DFT results

According to r2SCAN-L, Cu substituting for Ni in NbIrNiZn [I-4m2] (1 in 8) (remark: doubtful: it includes the strain energy of another functional's geometry) has a ΔE_sub of 0.69 eV.
According to DFT (r2SCAN), a neutral vacant Cd site (site 1 of 6) in ZnCd6S2Se5 [R3m] (42-atom cell) (remark: doubtful: the moment doesn't fit the electron count, so bands are partly filled on this k-mesh) has a M_tot per cell of 0.780 Bohr magnetons and a largest on-site spin moment of 0.124 Bohr magnetons.
According to DFT (r2SCAN), Sc5PBi3As [Imm2] has an average volume per atom of 24.1 Å³ per atom.
According to r2SCAN+SOC, a neutral vacant Te site (site 1 of 2) in Y8SiBi3Te4 [R-3m] (32-atom cell, from the pure elements) (remark: doubtful: it includes the strain energy of another functional's geometry) has a formation enthalpy of 4.25 eV.
According to DFT (PBEsol), the (111) surface of L12 TaRh3 [Pm-3m] (4.4 Å film) has an average DOS within approximately ±0.2 eV of the Fermi level of 1.071 states/eV per atom.
At the hybrid DFT (HSE06) level, SnTe5 [P2/m] (remark: doubtful: it includes the strain energy of another functional's geometry) shows a ΔH_f of -0.01 eV atom⁻¹.
At the DFT (PBEsol) level, the (100) surface of BaAl2S4 [P4/nbm] (3.8 Å film) shows a calculated band gap of 3.12 eV. Experimentally, bulk BaAl2S4 (cubic, Pa-3) has a band gap of 4.1 eV.
At the DFT (PBEsol) level, Sc2HfZr5N8 [I4/mmm] shows an average DOS within approximately ±0.4 eV of the Fermi level of 0.297 states/eV per atom and an energy of mixing ΔE_mix (reference states: ScZr3N4 and ScHf3N4, both in space group Pm-3m) of -1.857 meV/atom.
At the DFT (PBEsol) level, Cu6La2P3 [P-62m] shows a minimum optical phonon frequency ω_min at the Γ point (imaginary modes negative) of 85.21 cm-1.
At the vdW-DF2 level, neutral Mo on the Al site (next to 6 Al, 3 Mo and 3 Nb) in AlMoNb2C2 [P3m1] (48-atom cell) shows an average DOS within approximately ±0.4 eV of the Fermi level of 0.453 states/eV per atom.
According to DFT (r2SCAN), a (101) slab of Zn2RuSc2 [I4/mmm] (12.6 Å film) (remark: doubtful) has an average DOS within approximately ±0.2 eV of the Fermi level of 0.404 states/eV per atom.
According to hybrid DFT (HSE06), a (100) slab of Nb2Ta2Ti [C2/m] (13.4 Å film) has a calculated band gap of 0.00 eV.
According to vdW-DF2, Rb2GeClI3 [Immm] has a Debye temperature from elastic constants of 119.2 K.
According to DFT (r2SCAN), Si6CGe5 [C2] has an average volume per atom of 19.0 Å³ per atom.
At the MACE-MPA-0 (machine-learned potential) level, Zn substituting for Al in Ta2MoAlN2 [P4/nmm] (1 in 8) shows a ΔE_sub of 0.54 eV.
At the DFT (PBEsol) level, Al3Ga4Ag [C2/m] shows an average DOS within approximately ±0.2 eV of the Fermi level of 0.389 states/eV per atom.